Computed values

Calculations on a neutral Sc vacancy (next to 1 As, 2 Se and 3 Te) in Sc6As2Te3Se (space group C2/m) (36-atom cell, from the pure elements) with MACE-MPA-0 (machine-learned potential) yield a ΔEf of 1.08 eV.
With GGA-PBEsol, we obtain for a neutral Sr vacancy (V_{Sr}) (site 1 of 2) in Sr4N2BrI (space group #166) (32-atom host supercell, chemical potentials taken from the elemental phases) a ΔEf of 4.57 eV.
With r²SCAN+D3(BJ), we obtain for a neutral native Te interstitial (Te_{i}) in Sn4S6SeTe (space group #160) (24-atom host supercell, chemical potentials taken from the elemental phases) (remark: doubtful) a ΔEf of 1.87 eV.
With PET-MAD-S 1.6 (machine-learned potential), we obtain for a neutral native W interstitial (W_{i}) in TaWMoP3 (space group #146) (24-atom host supercell, chemical potentials taken from the elemental phases) a ΔEf of 8.10 eV.
With HSE06, we obtain for a neutral Rh vacancy (V_{Rh}) in HfRhPdSn (space group #216) (32-atom host supercell, chemical potentials taken from the elemental phases) (remark: doubtful: it includes the strain energy of another functional's geometry) a ΔEf of 1.83 eV.
Calculations on a neutral native Lu interstitial (Lu_{i}) in Lu3AlO6 (space group #148) (40-atom host supercell, chemical potentials taken from the elemental phases) with GGA-PBEsol yield a ΔEf of 4.99 eV.
With HSE06+D3(BJ), we obtain for a neutral S vacancy (V_{S}) in ZrSHCl (space group #160) (28-atom host supercell, chemical potentials taken from the elemental phases) (remark: doubtful: it includes the strain energy of another functional's geometry) a ΔEf of 3.95 eV.
With r²SCAN+SOC, we obtain for a neutral Cu vacancy (site 3 of 5) in AuCu5Sn5Bi (space group P1) (24-atom cell, from the pure elements) (remark: doubtful: it includes the strain energy of another functional's geometry) a ΔEf of 0.23 eV.